Computed values

Calculations on a neutral Ti vacancy in Ti2WSi2 (space group P4/mbm) (30-atom cell) with r2SCAN yield an average outward displacement of the defect's nearest neighbors of -0.157 angstrom and a maximum host-atom displacement of 0.261 angstrom.

With r2SCAN, we obtain for a neutral missing Mo atom in Cu₂MoPt₉ (space group P4/mmm) (48-atom cell) an average outward displacement of the defect's nearest neighbors of -0.016 angstrom and a maximum host-atom displacement of 0.030 angstrom.

With r²SCAN+rVV10, we obtain for a neutral missing Ta atom in PdSe₆Ta₂ (space group C2/m) (27-atom cell) an average outward displacement of the defect's nearest neighbors of 0.091 angstrom and a maximum host-atom displacement of 0.703 angstrom.

Calculations on a neutral missing Au atom (site 3 of 4) in Al₈Au₄CaSi (space group P4mm) (28-atom cell) with r2SCAN yield an average outward displacement of the defect's nearest neighbors of -0.112 angstrom and a maximum host-atom displacement of 0.122 angstrom.

Calculations on a neutral missing La atom (site 2 of 2) in GaLa₅Te₈ (space group I-4) (28-atom cell) with PBEsol yield an average outward displacement of the defect's nearest neighbors of 0.000 angstrom and a maximum host-atom displacement of 1.076 angstrom.

Calculations on a neutral missing Cd atom in CdMgSe₃Zn (space group Imm2) (30-atom cell) with PBEsol yield an average outward displacement of the defect's nearest neighbors of -0.240 angstrom and a maximum host-atom displacement of 0.291 angstrom.

With r2SCAN, we obtain for a neutral missing Al atom in AlGaInP₃ (space group Cc) (36-atom cell) an average outward displacement of the defect's nearest neighbors of -0.269 angstrom and a maximum host-atom displacement of 0.961 angstrom.

With r2SCAN, we obtain for a neutral In-on-Sb antisite defect in Al₃As₃InSb (space group Amm2) (32-atom cell) an average outward displacement of the defect's nearest neighbors of 0.029 angstrom and a maximum host-atom displacement of 0.214 angstrom.

With r2SCAN, we obtain for a neutral missing Al atom (site 3 of 3) in Al₃Ga₂InP₆ (space group P3m1) (48-atom cell) an average outward displacement of the defect's nearest neighbors of 0.015 angstrom and a maximum host-atom displacement of 0.333 angstrom.

With r²SCAN+rVV10, we obtain for a neutral missing Cl atom (1-fold site) in Cl₄Mn (space group P2/c) (30-atom cell) an average outward displacement of the defect's nearest neighbors of 0.255 angstrom and a maximum host-atom displacement of 0.299 angstrom.

Calculations on a neutral missing Na atom (6-fold site) in CaNa₂O₇P₂ (space group P-1) (48-atom cell) with PBEsol yield an average outward displacement of the defect's nearest neighbors of 0.173 angstrom and a maximum host-atom displacement of 0.269 angstrom.

With r2SCAN, we obtain for a neutral Mo-on-Ti antisite defect in C₄MoTiZr₂ (space group R3m) (32-atom cell) an average outward displacement of the defect's nearest neighbors of 0.011 angstrom and a maximum host-atom displacement of 0.161 angstrom.

Calculations on a neutral missing Am atom in AmBrO (space group P4/nmm) (24-atom cell) with PBEsol yield an average outward displacement of the defect's nearest neighbors of 0.187 angstrom and a maximum host-atom displacement of 0.187 angstrom.

With r2SCAN, we obtain for a neutral missing Na atom in anti-ReO3-type NNa₃ (32-atom cell) an average outward displacement of the defect's nearest neighbors of 0.115 angstrom and a maximum host-atom displacement of 0.151 angstrom.

Calculations on a neutral vanadium-on-Cr antisite defect in CrGeV₆ (space group Pm-3) (32-atom cell) with r2SCAN yield an average outward displacement of the defect's nearest neighbors of 0.021 angstrom and a maximum host-atom displacement of 0.021 angstrom.

With r2SCAN, we obtain for a neutral Te-on-Sc antisite defect in SScTe (space group Cmcm) (36-atom cell) an average outward displacement of the defect's nearest neighbors of 0.104 angstrom and a maximum host-atom displacement of 0.388 angstrom.

Calculations on a neutral C-on-Si antisite defect (site 2 of 2) in C₅NbSi₄ (space group I-4m2) (50-atom cell) with r2SCAN yield an average outward displacement of the defect's nearest neighbors of -0.262 angstrom and a maximum host-atom displacement of 0.358 angstrom.

Calculations on a neutral Ni-on-Ru antisite defect in Ba₃NiO₉Ru₂ (space group P-3m1) (30-atom cell) with r2SCAN (remark: not the ground state) yield an average outward displacement of the defect's nearest neighbors of 0.065 angstrom and a maximum host-atom displacement of 0.097 angstrom.

With r2SCAN, we obtain for a neutral missing H atom in AsBeHSr (space group P4/nmm) (32-atom cell) an average outward displacement of the defect's nearest neighbors of 0.140 angstrom and a maximum host-atom displacement of 0.157 angstrom.

With r2SCAN, we obtain for a neutral missing Cl atom (1-fold site) in Cl₅Cs₂Tl (space group I4mm) (32-atom cell) an average outward displacement of the defect's nearest neighbors of -0.566 angstrom and a maximum host-atom displacement of 0.566 angstrom.

Calculations on a neutral Ge vacancy (site 1 of 2) in ZrGe5N8 (space group I-4) (28-atom cell) with r2SCAN yield an average outward displacement of the defect's nearest neighbors of 0.105 angstrom and a maximum host-atom displacement of 0.424 angstrom.

Calculations on a neutral S vacancy (2-fold site) in CaSn2S4 (space group Ama2) (28-atom cell) with HSE06 yield an average outward displacement of the defect's nearest neighbors of -0.461 angstrom and a maximum host-atom displacement of 0.725 angstrom.

With r2SCAN, we obtain for a neutral missing Se atom (site 1 of 3) in Cd₂Hg₂Se₃Te (space group P1) (32-atom cell) an average outward displacement of the defect's nearest neighbors of -0.123 angstrom and a maximum host-atom displacement of 2.018 angstrom.

Calculations on a neutral V vacancy (site 2 of 2) in V2FeGa (space group Ama2) (32-atom cell) with r2SCAN yield an average outward displacement of the defect's nearest neighbors of 0.000 angstrom and a maximum host-atom displacement of 0.184 angstrom.